Computed values

With G0W0 from HSE06 with spin-orbit coupling, we obtain for CdAlBiSe (P3m1) an E$_{inv}$ (G0W0, negative for inverted bands) of 0.01 eV and a lasting inversion energy E$_{inv}$ at the G_0W_0 level of 0.01 eV.
Calculations on Bi$_2$GeSe$_4$ (R$\bar{3}$m) with G0W0 from HSE06 with spin-orbit coupling yield an E$_{inv}$ (G0W0, negative for inverted bands) of 0.48 eV and an energy margin of the topological classification (G0W0) of 0.48 eV.
Calculations on MgHfPt2Sb2 (R3m) with G0W0 from HSE06 with spin-orbit coupling yield an E$_{inv}$ (G0W0, negative for inverted bands) of -0.33 eV and an energy margin of the topological classification (G0W0) of 0.33 eV.
Calculations on Hg2SnGeAs4 (I-4) with G0W0 from HSE06 with spin-orbit coupling yield an E$_{inv}$ (G0W0, negative for inverted bands) of -0.68 eV, an energy margin of the topological classification (G0W0) of 0.19 eV and a lasting inversion energy E$_{inv}$ at the G_0W_0 level of -0.19 eV.
With G0W0 from HSE06 with spin-orbit coupling, we obtain for Sb$_2$Te$_2$S (R$\bar{3}$m) an E$_{inv}$ (G0W0, negative for inverted bands) of 0.08 eV and an energy margin of the topological classification (G0W0) of 0.08 eV.
With G0W0 from HSE06 with spin-orbit coupling, we obtain for MgHg$_4$Se$_5$ (I$\bar{4}$m2) an E$_{inv}$ (G0W0, negative for inverted bands) of 0.52 eV, an energy margin of the topological classification (G0W0) of 0.52 eV and a lasting inversion energy E$_{inv}$ at the G_0W_0 level of 0.52 eV.
With G0W0 from HSE06 with spin-orbit coupling, we obtain for Y2GeS (I41/amd) an E$_{inv}$ (G0W0, negative for inverted bands) of 0.66 eV, an energy margin of the topological classification (G0W0) of 0.66 eV and a lasting inversion energy E$_{inv}$ at the G_0W_0 level of 0.66 eV.
With G0W0 from HSE06 with spin-orbit coupling, we obtain for Bi$_2$GeTe$_4$ (R$\bar{3}$m) an E$_{inv}$ (G0W0, negative for inverted bands) of 0.18 eV and an energy margin of the topological classification (G0W0) of 0.18 eV.